DFT results

## monolayer TiOI2 in the NbOI2 structure, coherent polarization reversal at fixed lattice
PBEsol results
remark: not checked against measurements; rough, as the gap is nearly or fully closed; the gap closes away from the polar form, so it's sensitive to the k-mesh
E_b for polarization reversal: 43.80 meV per 8-atom cell